## α-ZrSi (Pnma, #62), point defect Oᵢ (q = 0), supercell size: 32 atoms
DFT (PBEsol) results
DOS near EF (about ±0.4 eV): 0.348 states/eV per atom

## Mn₂AsPS₆, freestanding sheet
BLYP results
total magnetic moment per atom: 0.4 μB/atom